According to PBE+D3, P at the Sb position (next to 1 Cd and 3 Sn) in CdSnSb2 [R3m] (1 in 14) (remark: doubtful: it includes the strain energy of another functional's geometry) has an energy of substitution of 0.29 eV.
According to MACE-MPA-0 (machine-learned potential), Hf at the Nb position in SbNbS4 [P-6m2] (1 in 4) (remark: doubtful: it includes the strain energy of another functional's geometry) has an energy of substitution of -1.36 eV.
At the GGA-PBE level, Se at the P position in ordered GaAs0.25P0.25Sb0.5 [Pm] (1 in 4) shows an energy of substitution of 0.18 eV.
According to rev-vdW-DF2, Se at the Te position in 1T-CrTe2 [P-3m1] (1 in 18) has an energy of substitution of -0.44 eV.
At the SevenNet-l3i5 (machine-learned potential) level, N at the O position (site 3 of 4) in ordered Mg0.875Zn0.125O [Cmmm] (1 in 16) shows an energy of substitution of 5.31 eV.
At the r²SCAN level, Ag at the Mg position (site 1 of 4) in ordered Mg0.875Zn0.125S [Cmmm] (1 in 21) shows an energy of substitution of 4.10 eV.
At the PET-OMat-S (machine-learned potential) level, As at the Si position in HfCoNiSi2 [I-4m2] (1 in 10) shows an energy of substitution of 0.72 eV.
According to PET-MAD-S 1.6 (machine-learned potential), Pd at the Ag position in Ca4Ag2PbBi [R-3m] (1 in 8) has an energy of substitution of -0.38 eV.
According to MS2, C at the N position (site 3 of 4) in GeSi2N4 [R3m] (1 in 16) (remark: doubtful: it includes the strain energy of another functional's geometry) has an energy of substitution of 3.80 eV.
At the GGA-PBEsol level, S at the P position in Ga4PN3 [P-43m] (1 in 4) (remark: doubtful) shows an energy of substitution of -1.09 eV.
According to r2SCAN+D3(BJ), Na at the Ba position in CaC2-type BaO2 (1 in 8) (remark: doubtful: it includes the strain energy of another functional's geometry) has an energy of substitution of 4.52 eV.
At the r2SCAN+rVV10 level, O at the C position in Hf2CSn MAX phase (1 in 8) (remark: doubtful: it includes the strain energy of another functional's geometry) shows an energy of substitution of -2.33 eV.
At the PET-OMat-S (machine-learned potential) level, Sn at the In position in ordered In0.25Ga0.25Al0.5P [P-42m] (1 in 4) shows an energy of substitution of 0.52 eV.
According to GGA-PBE, Au at the Ni position in RhPtNiAl3 [C2] (1 in 4) (remark: doubtful: it includes the strain energy of another functional's geometry) has an energy of substitution of 0.71 eV.
According to PET-OMat-S (machine-learned potential), Hf at the W position in ordered W0.5Mo0.5N [P-3m1] (1 in 9) has an energy of substitution of -2.32 eV.
At the AM05 level, Au at the Ir position in IrCo3Si4 [R3] (1 in 4) (remark: doubtful: it includes the strain energy of another functional's geometry) shows an energy of substitution of 2.61 eV.
At the GGA-PBE level, Sn at the In position in YScInN3 [Imm2] (1 in 5) shows an energy of substitution of 0.88 eV.
At the PBE+D3(BJ) level, Bi at the Sn position (site 2 of 2) in ordered Hf0.5Ti0.5SnS4 [P1] (1 in 4) shows an energy of substitution of 0.85 eV.
According to PET-OMat-S (machine-learned potential), Sn at the Sb position in pyrite-type PtSb2 [Pa-3] (1 in 16) has an energy of substitution of 0.16 eV.
According to GGA-PBE, Br at the Se position (site 1 of 2) in Zn3SSe2 [P3m1] (1 in 8) has an energy of substitution of 1.33 eV.
According to optB88-vdW, Te at the I position (site 2 of 2) in β-BiI (1 in 12) (remark: doubtful: it includes the strain energy of another functional's geometry) has an energy of substitution of 1.21 eV.
At the revTPSS level, Sb at the C position in CSi3 [R3m] (1 in 7) (remark: doubtful: it includes the strain energy of another functional's geometry) shows an energy of substitution of 0.76 eV.
At the PW91 level, Al at the Si position (site 2 of 2) in Si3As4 [P31c] (1 in 12) (remark: doubtful: it includes the strain energy of another functional's geometry) shows an energy of substitution of -0.74 eV.
At the PBE+D3(BJ) level, N at the S position (site 1 of 2) in 4H-SnS2 [P6_3mc] (1 in 16) shows an energy of substitution of 2.95 eV.